Computed values

With r2SCAN, we obtain for an O atom (bonded to 1 Ga and 3 Zn; 2.89 Å from the defect) at interstitial H (charge -1; as H on metal; nearest metals Zn at 1.7 Å, Zn at 1.7 Å, Zn at 2.8 Å, Ga at 2.8 Å and Zn at 3.1 Å) in Ga-Zn-O in the amorphous phase (Ga:Zn at. ratio 1:2) (remark: such values missed their lab check; a learned potential made the glass; usually not the lowest form at this charge) a ¹⁷O quadrupole coupling constant (C_Q) of 3.42 MHz and a quadrupolar asymmetry of 0.61.
With PBEsol, we obtain for a rutile cell of 8 TiO2 formula units in which 1 Bi and 1 Ta occupy Ti sites (clamped single-domain crystal at 0 K, lowest-energy atomic arrangement found, optimized at zero stress, space group Cm, referred to ideal rutile axes a ≤ b) (remark: the same calculation in r2SCAN+rVV10 missed its lab check; the cell is polar, so this may be a frozen ferroelectric's response; undoped rutile TiO2 comes out much too soft) a directionally averaged static relative permittivity εr of 57.0, a static dielectric tensor component εaa of 47.3, a static permittivity in the b direction of 47.3 and a static εr along c of 76.4.
Calculations on an In atom occupying a Hf lattice site in monoclinic hafnium dioxide (charge 0, spin 1/2, about C1 symmetry, nucleus: In with 7 O at 2.09 to 2.49 Å, part of the defect, 2.49 Å from the atom with the most spin) with HSE06 (remark: a lower, rearranged state exists) yield a ¹¹⁵In nuclear quadrupole coupling constant of 167 MHz, a η_EFG of 0.25, a net spin within the atom's Voronoi cell of 0.001 electrons, a Ns↑ − Ns↓ in the atom's PAW sphere of -0.005 electrons, a p-orbital spin population in the atom's PAW sphere of -0.003 electrons and an atomic d spin population ρd (PAW sphere) of 0.006 electrons.
Calculations on an O vacancy plus 2 F near the a-SiO2/a-InGaZnO4 heterointerface, model 2 (1.2 Å into the a-InGaZnO4 from interface 1) with r2SCAN (remark: one site in one model; the defect moves or rebonds away from this site; a nearby site is lower; a lower structure may be missing; not checked against measurements) yield a dissociation energy into 2 separate interstitial F atoms 7.0 Å into amorphous InGaZnO4 (positive if bound), Fermi level at the valence band maximum of amorphous InGaZnO4 of 1.67 eV, an Eb (positive = bound) vs. 2 isolated interstitial F atoms 7.0 Å into a-InGaZnO4, EF at midgap of a-InGaZnO4 of 2.76 eV and a binding energy, positive = bound, referenced to 2 separate F interstitial atoms 7.0 Å into the amorphous InGaZnO4, at EF = EC(a-InGaZnO4) of 2.76 eV.
With HSE06, we obtain for a B atom occupying a Si lattice site next to a F atom occupying a C lattice site in 4H-carborundum (most favourable atomic arrangement for each defect charge) (remark: not checked against measurements) a change in defect formation energy at -1.5% volumetric strain under hydrostatic deformation, charge state +2, Fermi level at the VBM of -54 meV, a change in defect formation energy at +1.5% volumetric strain under hydrostatic deformation, charge state +2, Fermi level at the VBM of 47 meV, an E_form(ε_biax = -2%) − E_form(ε_biax = 0), (001) plane, q = +2, EF = EV of 33 meV, a change in defect formation energy at -1% strain under uniaxial stress along [100] for charge state +2, most favorable orientation, Fermi level at the VBM of 42 meV and a change in defect formation energy at +1% strain under uniaxial stress along [100] for charge state +2, most favorable orientation, Fermi level at the VBM of 47 meV.
Calculations on Mg on In's site near the interface of amorphous HfO2 on amorphous In2O3 (3.0 Å into the amorphous In2O3 from interface 1) with HSE06 (remark: one site in one model; the glass itself may hold the carrier; includes a wider rearrangement of the stack; this method missed its lab check) yield a (+1/-1) charge transition level above the a-In2O3 VBM of 1.39 eV.
Calculations on a Ga atom (neighbours O at 1.84, 1.84, 1.86 and 1.89 Å; nearest metal In at 2.99 Å) in amorphous In-Ga-Zn oxide (In:Ga:Zn = 4:2:3) (defect-free, quenched sample 1) with LAK ΔSCF on r2SCAN geometries (remark: not checked against measurements; a learned potential made the glass) yield a Ga 2p core-level shift (CLS) from the mean Ga binding energy in the pristine film of 0.14 eV.
Calculations on a Pt atom occupying a Zn lattice site in wurtzite zinc(II) oxide (charge +1, spin 1/2, about Cs symmetry, nucleus: O with 3 Zn at 1.93 to 2.03 Å and 1 Pt at 2.03 Å, 2.03 Å from the atom with the most spin, mean of 2 alike) with r2SCAN on HSE06 geometries yield an eQV_zz/h at the ¹⁷O nucleus of -3.85 MHz and a net spin within the atom's Voronoi cell of 0.047 electrons.
With r2SCAN, we obtain for a Zn atom (bonded to 4 O; 2.61 Å from the defect) at an O vacancy holding one H (charge +1; as H on metal; the missing O was bonded to 3 In and 1 Zn; nearest metals In at 1.9 Å, In at 2.5 Å, In at 2.5 Å, Zn at 2.6 Å and In at 3.3 Å) in amorphous mixed oxide of indium, gallium and zinc in the atomic proportions 5:1:3 (remark: not checked against measurements; a learned potential made the glass; includes a lasting rearrangement of the glass; without the cell's charged background, about 0.2 eV higher per unit of positive charge; with the core hole its sign may differ) a Zn 1s XPS binding energy shift (initial-state approximation) referenced to the mean of all Zn sites in the defect-free film of -0.10 eV and a Zn 1s BE shift (initial state only, same atom, defective minus pristine) of -0.04 eV.
With r2SCAN+rVV10 on rescaled rev-vdW-DF2 geometries, we obtain for Zn in place of one Al atom 4.4 Å below the Al/Ir-terminated IrAl(110) surface (remark: the same calculation in rev-vdW-DF2 missed its lab check on pure metals) an E_f(Zn_Al) with respect to solid Zn and Al of 1.38 eV.
Calculations on crystalline InGaZnO4 (R3m) containing 7.7×10²⁰ cm⁻³ of substitutional Hf on 6.25% of the In positions (crystal with Ga and Zn in separate layers, periodic array of neutral dopants, at the undoped r2SCAN lattice, site symmetry 3m, no spin-orbit coupling) with r2SCAN (remark: not checked against measurements; another form is close in energy, and other methods may prefer it) yield a dopant scattering strength for electrons 1.09 eV from the band edge at scattering vector 0.60 Å⁻¹, as rms matrix element times cell volume of 38 eV Å³.
Calculations on C in place of one W atom 2.2 Å below the W(110) surface (C relaxes off the site) with rev-vdW-DF2 (remark: this method missed its lab check on pure metals) yield a ΔE for host + CH4(g) → host with C in place of one W + 2 H2(g) + W(s) of 3.79 eV and a ΔE_seg (this site minus the equivalent site at 4.4 Å depth) of -0.35 eV.
With r2SCAN+rVV10, we obtain for one CO molecule in hydrogenated amorphous carbon (a-C:H) with 36% H (modelled as C96H54) (at one cell's bottleneck, centred 1.78 Å from the nearest atom of the undisturbed glass, closest contact C to H 1.85 Å, at the transition state) (remark: the glass is a bond-switching model; for the intact gas, which may also react with the glass; a lower path may be missing) a highest harmonic frequency of the guest (host atoms fixed) of 2080 1/cm, a 2nd highest harmonic vibrational wavenumber of the guest in the rigid glass of 380 1/cm, a 3rd highest harmonic vibrational wavenumber of the guest in the rigid glass of 300 1/cm, a 4th highest harmonic frequency from the guest-only partial Hessian of 260 1/cm and a 5th highest harmonic frequency from the guest-only partial Hessian of 210 1/cm.
Calculations on an O atom (bonded to 2 In and 1 Zn at 1.94 to 2.19 Å) in In-Zn-O in the amorphous phase (In:Zn at. ratio 1:3) (pristine, quenched model 2) with r2SCAN (remark: such values missed their lab check; a learned potential made the glass) yield a ¹⁷O quadrupole coupling constant (C_Q) of 2.85 MHz and a quadrupolar asymmetry of 0.71.
With RPBE//rev-vdW-DF2, we obtain for the reaction Co(tmeda)Cl2(g) + 6 SiH3Cl(g) → CoSi2(s) + tmeda(g) + 4 SiCl2(g) + 9 H2(g) (tmeda: tetramethylethylenediamine) (remark: this method missed its lab check, putting depositions too far uphill) a ΔEel for the reaction of 3.00 eV, a Gibbs free energy of reaction at 200 °C and 1 bar partial pressure of each gas of -1.57 eV, a Gibbs free energy of reaction at 300 °C and 1 bar partial pressure of each gas of -2.40 eV and a Gibbs free energy of reaction at 400 °C and 1 bar partial pressure of each gas of -3.25 eV.
With PBEsol, we obtain for polar o-HfO2 with 12.5% of the cations replaced by La and 3.12% of the O sites left vacant as compensation (Hf28La4O62 SQS (one configuration), (001) film, in-plane strain 0% biaxial, single domain, long axis labelled 1, polarization axis labelled 3 with its sense taken from the fluorite parent) (remark: not checked against measurements) an e33 of -0.64 C/m², an e31 of -0.91 C/m², an e32 of -1.30 C/m², an e15 of 0.02 C/m² and an e24 of 0.54 C/m².
With ωB97X-D3(BJ), we obtain for gaseous OSiMe3⁺ (singlet, rearranged, cation of: trimethylsiloxyl radical) a Si Hirshfeld charge of 0.74 e and an O Hirshfeld charge of -0.22 e.
Calculations on the reaction Ru(dmbd)* + O* → Ru* + CH3C(CH2)C(CH2)(CH3)O* on Ru(0001) (dmbd: 2,3-dimethylbutadiene) with r2SCAN+rVV10//rev-vdW-DF2 (remark: this method puts whole depositions too far uphill) yield an energy of reaction with all species adsorbed separately of 1.22 eV.
Calculations on gaseous MoCl5(NH2) (name: amidopentachloromolybdenum) with ωB97M-V//ωB97X-D3(BJ) yield an energy change of the cation on relaxation from the neutral geometry (with rearrangement) of -2.03 eV and an energy of the relaxed anion relative to the anion at the neutral geometry of -0.35 eV.
With HSE06-D3(BJ) on r2SCAN+rVV10 geometries, we obtain for a single Cl2 molecule on a free-standing h-BN monolayer with a pore formed by removing one six-membered ring and passivating each of the 6 edge atoms with one H (at the physisorption minimum) (remark: the molecule can also react with the sheet) a calculated occupied–unoccupied gap at the Brillouin-zone centre (72-atom periodic sheet) of 3.58 eV.
With LAK on r2SCAN geometries, we obtain for an O atom (bonded to 2 In, 1 Ga and 1 Zn; to 1 In, 1 Ga and 1 Zn without the defect; 2.70 Å from the defect) at interstitial H (charge -1; as H on metal; nearest metals In at 1.8 Å, In at 1.9 Å, In at 2.6 Å, Zn at 3.2 Å and In at 3.6 Å) in InGaZnO4 (amorphous, quench rate = 270 K/ps) (remark: such values missed their lab check; a learned potential made the glass; usually not the lowest form at this charge; the sign means little, as η is near 1) a ¹⁷O quadrupole coupling constant (C_Q) of 1.72 MHz.
With rev-vdW-DF2, we obtain for interstitial H in the subsurface of Si-terminated C54-TiSi2(111) (axes a < b < c, 1.5 H atoms/nm², most stable site 2.15 to 4.3 Å deep) (remark: the clean surface is partly reconstructed) a height of H relative to the top atomic plane of the clean surface of -3.60 Å, a shortest d(H–Si) of 1.79 Å, a shortest d(H–Ti) of 1.87 Å and a H Bader charge of -0.59 e.
With transition-state theory on optB88-vdW//r2SCAN+rVV10, we obtain for Mo(CO)6 adsorbed on a full inhibitor layer of acetylacetone (enol) (bound by Hacac + OH* → C5H7O2* + H2O; 3.6 per nm²), less one molecule per cell, on amorphous Al2O3 with 7.2 OH per 100 Å² of surface (surface cell area 1.11 nm²) (remark: not checked against measurements; one patch of a glass that a learned potential made; the slab has a lower form; with estimated vibrations) an Arrhenius activation energy of molecular desorption at 250 °C of 0.54 eV, a common logarithm of k_des in s⁻¹ for the molecularly adsorbed species leaving intact at 150 °C of 10.0, a common logarithm of k_des in s⁻¹ for the molecularly adsorbed species leaving intact at 250 °C of 11.2 and a common logarithm of k_des in s⁻¹ for the molecularly adsorbed species leaving intact at 350 °C of 12.0.
Calculations on SiICH3(ads) → SiCH3(ads) + I(ads) on TiSi(210) (Si termination, b < c < a setting) with optB88-vdW//rev-vdW-DF2 (remark: the same calculation in rev-vdW-DF2 missed its lab check; the top lies below the separated reactants or products) yield an activation energy (Ea) relative to the adsorbed reactant state of 0.15 eV.